HSE06 (relaxed in HSE06) predicts that oxygen vacancy (V_O) in amorphous gallium tin zinc oxide with Ga:Sn:Zn = 1:2:4 (averaged across sites) (remark: a learned potential made the glass; probably too shallow; leaves out levels buried in the valence band, so may be too shallow; some of its traps are shallow in r2SCAN, and may ionise in a larger cell) has an ε$_{def}$ − E$_{CBM}$ (occupied Kohn-Sham level), q = 0 of -1.41 eV.